outward diffusion of O at the TiN(100) surface, O_sub → O_ads at 1.4 atoms nm⁻², minimum-energy sites, subsurface site taken within the first 2.15 Å by RPBE + harmonic transition-state theory on rescaled rev-vdW-DF2 geometries and vibrations (remark: not checked against measurements; a host atom moved far off its site) => decadic logarithm of the 200 °C rate coefficient in s⁻¹ 13.0, decadic logarithm of the 300 °C rate coefficient in s⁻¹ 13.0, decadic logarithm of the 400 °C rate coefficient in s⁻¹ 13.0
Si-O bond of Si(OH)2-O in the Si(OH)2O(SiH2O)3 ring broken by aqueous HF, as a cluster model of SiO2, 3 additional explicit H₂O, etchant at 1 mol L⁻¹, associative reaction path by PBE0-D3(BJ)/SMD//B3LYP-D4 (remark: this method missed its lab check) => free energy of the Si–O bond-breaking transition state TS4 relative to the isolated reactants at 25 °C 50.1 kJ/mol
clean InSb (110), reaction PH3(g) → PH2* + H* (dissociative adsorption; PH2 goes to the In atom and H to the Sb atom) at two bonded surface atoms (bare In and bare Sb), in-plane supercell area 1.80 nm² by ωB97M-V//r2SCAN+rVV10 (remark: not checked against measurements) => adsorption energy prior to reaction, negative for binding -0.67 eV, ΔE_rxn from the separated reactants to the product -0.27 eV
the gas-phase dissociative electron attachment e⁻ + ZnCl2(SMe2) → ZnCl(SMe2) + Cl⁻ by CCSD(T)//ωB97X-D3(BJ) (remark: not checked against measurements) => thermochemical threshold Eth(0 K) 1.11 eV
zincblende SiGe, vanadium interstitial, ordered alloy, q = +1, S = 2, approximately Td symmetry by r2SCAN on HSE06 geometries (remark: the ground state is unsure; a mean over unlike nuclei or directions) => total spin population on the Ge atoms 0.67 electrons, total spin population on the Si atoms 0.62 electrons, total spin population on the V atoms 2.71 electrons
interstitial C at the Σ7 (321)[-111] symmetric tilt grain boundary in bcc W, GB coverage of one C atom per 0.38 nm², uniaxial strain along the GB normal at 0 K with no lateral strain, 60-site bicrystal supercell, shortest dimension 5.5 Å, 13 Å between GBs, zero strain at the solute-free bicrystal length, positive in tension by DFT-PBEsol => σnn(ε = 0%) -2.5 GPa, σnn(ε = 3%) 10.4 GPa, σnn(ε = 6%) 20.4 GPa, σnn(ε = 9%) 28.6 GPa, σnn(ε = 12%) 34.5 GPa, σnn(ε = 12.75%) 28.3 GPa
(101) surface of α-cristobalite SiO2 with 4.9 Q³ silanols/nm², band of the Si-O stretch of OH bonded to Si (mixed with the motion of the slab's own bonds; one mode per cell) at the reacting site before the step O-HfCl3* + H2S → O-HfCl2(SH)* + HCl (earlier: HfCl4 binds at O-H and loses Cl as HCl), 1.6 nm² per periodic cell by r2SCAN+rVV10 => average length of the bonds undergoing the stretching vibration 1.619 Å, bond-projected interatomic force constant in Cartesian coordinates 27.7 eV/Å², participation of the named motion in the band 64 %
amorphous Ga-Zn mixed oxide with a molar Ga-to-Zn ratio of 1:2, O atom (neighbours Ga at 1.86 Å (which has 4 O), Zn at 1.97 Å (4 O), Zn at 2.01 Å (4 O), Zn at 2.34 Å (4 O); 1.54 Å from the defect) at an O vacancy (charge +2; the missing O was bonded to 2 Ga and 2 Zn; nearest metals Zn at 1.6 Å, Zn at 2.1 Å, Ga at 2.4 Å, Ga at 2.9 Å and Zn at 3.1 Å), broadened by 1 eV, energy scale aligned to the experimental peak of ZnO by LAK with a full core hole on r2SCAN geometries (remark: such values missed their lab check; a learned potential made the glass; includes a lasting rearrangement of the glass) => leading-edge position of the O K-edge XAS at σ_abs = 0.25 Mb 532.25 eV, spectral centroid Ec of the oxygen K-edge absorption in the range 528 to 548 eV 538.36 eV, O K-edge XAS peak position (1st of 3 peaks) 533.8 eV, O K-edge NEXAFS peak energy (2nd peak out of 3) 537.4 eV, hν at O K-edge XAS peak 3 of 3 542.3 eV